First-principles data

PET-OMat-S (machine-learned potential) run on Mn3SnN [R-3m], +1% biaxial strain in the (0001) plane (remark: doubtful) finished: strain-induced change in total energy = 0.868 meV/atom, half-trace of the in-plane stress tensor (compression negative) = 0.989 GPa
rigid-ion Morse (force field) run on ordered Mg0.5Zn0.5O [Pmc21], -2% strain applied along the [100] axis finished: strain-induced change in total energy = 1.441 meV/atom, applied uniaxial stress (σ > 0 for tension) = -1.970 GPa
PET-MAD-S 1.6 (machine-learned potential) run on galena (lead monosulfide) [Fm-3m], +2.4% strain applied along the [001] axis finished: strain-induced change in total energy = 5.406 meV/atom, applied uniaxial stress (σ > 0 for tension) = 2.599 GPa
PET-OMAD-S (machine-learned potential) run on NbW2Si6 [C222], +2% uniaxial strain along [100] finished: strain-induced change in total energy = 5.148 meV/atom, applied uniaxial stress (σ > 0 for tension) = 5.933 GPa
SevenNet-l3i5 (machine-learned potential) run on ordered Ge0.7Si0.3 [R3m], biaxial ε∥ = +0.5%, (11-20) plane finished: strain-induced change in total energy = 0.445 meV/atom, half-trace of the in-plane stress tensor (compression negative) = 0.627 GPa
r2SCAN meta-GGA run on ordered PbHf0.5Zr0.5O3 [P4mm], biaxial ε∥ = +0.8%, (110) plane finished: strain-induced change in total energy = 1.345 meV/atom, half-trace of the in-plane stress tensor (compression negative) = 2.103 GPa
CHGNet 0.3.0 (machine-learned potential) run on WPt [Pmma], biaxial ε∥ = -1%, (100) plane finished: strain-induced change in total energy = 3.419 meV/atom, half-trace of the in-plane stress tensor (compression negative) = -3.444 GPa
EDIP (force field) run on 8H-carborundum, uniaxially strained by -4.5% along [0001], zero transverse strain finished: strain-induced change in total energy = 30.57 meV/atom, applied uniaxial stress (σ > 0 for tension) = -21.26 GPa
MACE-MPA-0 (machine-learned potential) run on ordered PbZr0.5Ti0.5O3 [P4mm], +2% strain applied along the [100] axis finished: strain-induced change in total energy = 1.787 meV/atom, applied uniaxial stress (σ > 0 for tension) = 2.109 GPa
DFT (PBEsol) run on In2GeSiO7 [Cm], +6.75% shear strain between [001] and [010] finished: strain-induced change in total energy = 12.62 meV/atom, shearing stress = 4.804 GPa
DFT-LDA run on B3 aluminum monophosphide, under biaxial strain of +1% in the (110) plane, other dimensions fixed finished: strain-induced change in total energy = 2.570 meV/atom, half-trace of the in-plane stress tensor (compression negative) = 2.087 GPa
EAM (force field) run on TaW2 [Fmmm], +1% uniaxial strain along [100] finished: strain-induced change in total energy = 1.432 meV/atom, applied uniaxial stress (σ > 0 for tension) = 2.780 GPa